Simulation summary

Q: What does r²SCAN-D4//ωB97X-D3(BJ) give for the reaction IrHCl3(g) + e⁻ → IrCl3⁺(g) + H(g) + 2e⁻ (remark: not checked against measurements; a ground state's spin is unsure)?
A: The thermochemical reaction threshold ΔE(0 K) is 11.86 eV.

Q: What does PBE0-D3(BJ)//ωB97X-D3(BJ) give for the gas-phase DEA pathway of Mo(OH)2 with Mo(OH)⁻ as the ionic fragment and OH as the neutral fragment (remark: not checked against measurements)?
A: The thermochemical reaction threshold ΔE(0 K) is 3.65 eV.

Q: What does CCSD(T)//ωB97X-D3(BJ) give for the gas-phase dissociative electron attachment e⁻ + TaOI2 → TaI2⁻ + O (remark: not checked against measurements; a ground state's spin is unsure)?
A: The thermochemical reaction threshold ΔE(0 K) is 6.33 eV.

Task: estimate the CCSD(T)//ωB97X-D3(BJ) result for BI2⁻ formation by electron attachment to gas-phase BHI2 with loss of a neutral hydrogen atom (remark: not checked against measurements).
Answer: thermochemical reaction threshold ΔE(0 K) 2.32 eV

Q: What does B2GP-PLYP-D3(BJ)//ωB97X-D3(BJ) give for the gas-phase dissociative ionization e⁻ + B(OEt) → B + OEt⁺ (rearranged) + 2 e⁻ (remark: not checked against measurements)?
A: The thermochemical reaction threshold ΔE(0 K) is 12.50 eV.

Q: What does CCSD(T)//ωB97X-D3(BJ) give for SiBr2I⁻ formation by electron attachment to gas-phase SiBr3I with loss of a neutral bromine atom (remark: not checked against measurements)?
A: The thermochemical reaction threshold ΔE(0 K) is 0.50 eV.

Q: What does PBE0-D3(BJ)//ωB97X-D3(BJ) give for the gas-phase dissociative electron attachment e⁻ + CF3CN → CF2CN⁻ + F (parent molecule: trifluoroacetonitrile) (remark: not checked against measurements)?
A: The thermochemical reaction threshold ΔE(0 K) is 3.06 eV.

Task: estimate the CCSD(T)//ωB97X-D3(BJ) result for the gas-phase dissociative ionization e⁻ + InCl2(SMe) → InCl2⁺ + SMe + 2 e⁻ (remark: not checked against measurements).
Answer: thermochemical reaction threshold ΔE(0 K) 10.95 eV

Task: estimate the B2GP-PLYP-D3(BJ)//ωB97X-D3(BJ) result for the gas-phase ion-pair formation e⁻ + SiH(NHtBu)2 → Si(NHtBu)2⁺ + H⁻ + e⁻ (remark: not checked against measurements).
Answer: thermochemical reaction threshold ΔE(0 K) 8.47 eV

Task: estimate the CCSD(T)//ωB97X-D3(BJ) result for the reaction WCl3(g) + e⁻ → WCl2⁺(g) + Cl(g) + 2e⁻ (remark: not checked against measurements).
Answer: thermochemical reaction threshold ΔE(0 K) 12.35 eV

Task: estimate the ωB97M-V//ωB97X-D3(BJ) result for the gas-phase dissociative ionization e⁻ + TiCl3(NHMe) → TiCl2(NHMe)⁺ + Cl + 2 e⁻ (remark: not checked against measurements).
Answer: thermochemical reaction threshold ΔE(0 K) 11.86 eV

Q: What does r²SCAN-D4//ωB97X-D3(BJ) give for the gas-phase ion-pair formation e⁻ + TaCl2(OEt) → TaCl2⁻ + OEt⁺ (rearranged) + e⁻ (remark: not checked against measurements; a ground state's spin is unsure)?
A: The thermochemical reaction threshold ΔE(0 K) is 10.17 eV.

Task: estimate the ωB97M-V//ωB97X-D3(BJ) result for the electron-induced dipolar dissociation of gaseous TaHCl2 into H⁻ and TaCl2⁺ (remark: not checked against measurements).
Answer: thermochemical reaction threshold ΔE(0 K) 10.11 eV

Q: What does ωB97M-V//ωB97X-D3(BJ) give for the gas-phase dissociative electron attachment e⁻ + WF5(OEt) → WF5⁻ + OEt (remark: not checked against measurements; a structure keeps a stray imaginary mode)?
A: The thermochemical reaction threshold ΔE(0 K) is 1.38 eV.

Q: What does CCSD(T)//ωB97X-D3(BJ) give for the gas-phase dissociative electron attachment e⁻ + ZrS → Zr + S⁻ (remark: not checked against measurements; some of this molecule's thresholds have a large triples correction; a ground state's spin is unsure; an atom's spin-orbit lowering may be too small)?
A: The thermochemical reaction threshold ΔE(0 K) is 3.53 eV.

Q: What does PBE0-D3(BJ)//ωB97X-D3(BJ) give for the gas-phase ion-pair formation e⁻ + Ge(tBu)Cl3 → Ge(tBu)Cl2⁺ + Cl⁻ + e⁻ (remark: not checked against measurements)?
A: The thermochemical reaction threshold ΔE(0 K) is 7.76 eV.

Q: What does PBE0-D3(BJ)//ωB97X-D3(BJ) give for the gas-phase dissociative electron attachment e⁻ + CF3CH2 → CH2=CF2 + F⁻ (parent molecule: 2,2,2-trifluoroethyl radical) (remark: not checked against measurements)?
A: The thermochemical reaction threshold ΔE(0 K) is -0.53 eV.

Q: What does ωB97M-V//ωB97X-D3(BJ) give for the electron-impact fragmentation of MoF5(NH2) gas into the anion MoF5⁻ and the cation NH2⁺ (remark: not checked against measurements)?
A: The thermochemical reaction threshold ΔE(0 K) is 9.77 eV.

Q: What does PBE0-D3(BJ)//ωB97X-D3(BJ) give for the gas-phase dissociative ionization e⁻ + SiO(OH)2 → SiO(OH)⁺ + OH + 2 e⁻ (remark: not checked against measurements)?
A: The thermochemical reaction threshold ΔE(0 K) is 14.48 eV.

Q: What does ωB97M-V//ωB97X-D3(BJ) give for the reaction GaFBr2(g) + e⁻ → GaFBr(g) + Br⁻(g) (remark: not checked against measurements)?
A: The thermochemical reaction threshold ΔE(0 K) is 0.19 eV.

Q: What does r²SCAN-D4//ωB97X-D3(BJ) give for the electron-induced dipolar dissociation of gaseous ZrH2F2 into H⁻ and ZrHF2⁺ (remark: not checked against measurements)?
A: The thermochemical reaction threshold ΔE(0 K) is 10.06 eV.

Task: estimate the r²SCAN-D4//ωB97X-D3(BJ) result for the polar dissociation of gaseous SnCl3(OAc) under electron impact (negative ion: SnCl3⁻, positive ion: rearranged OAc⁺) (remark: not checked against measurements).
Answer: thermochemical reaction threshold ΔE(0 K) 7.29 eV

Q: What does CCSD(T)//ωB97X-D3(BJ) give for the reaction GeOBr(g) + e⁻ → GeO⁺(g) + Br(g) + 2e⁻ (remark: not checked against measurements)?
A: The thermochemical reaction threshold ΔE(0 K) is 11.79 eV.

Task: estimate the B2GP-PLYP-D3(BJ)//ωB97X-D3(BJ) result for the ionizing collision of an electron with a free SO(OH)2 molecule producing SO2(OH) + H⁺ + 2e (parent molecule: sulfurous acid) (remark: not checked against measurements).
Answer: thermochemical reaction threshold ΔE(0 K) 17.19 eV